r²SCAN run on Rh-Ni compound Rh4Ni5 [I4/mmm] finished: volume = 12.2 Å³ per atom
BLYP run on Pt-Pd-Zn compound Pt3Pd2Zn4 [P-3m1], (11-20)-oriented surface, 8.5 Å thin film (remark: doubtful: it includes the strain energy of another functional's geometry) finished: surface energy = 0.91 J/m²
rev-vdW-DF2 run on TaTi3C2N2 [R-3m], (11-20)-oriented surface, 4.6 Å thin film (remark: doubtful: it includes the strain energy of another functional's geometry) finished: surface energy = 3.60 J/m²
mTASK run on potassium sodium thorium oxide (K2Na2ThO4) [C2/m], substitutional barium on the potassium site, sublattice concentration 1/6 finished: calculated widest gap near the Fermi level = 3.292 eV, calculated gap between filled and empty levels = 0.000 eV